First-principles data

crystal, space group, functional, volume per atom [Å³ per atom]
AlGaAsSb, "Pmm2, no. 25", PBEsol, 25.8
GaNaSeTe, "R3m, no. 160", rev-vdW-DF2, 31.4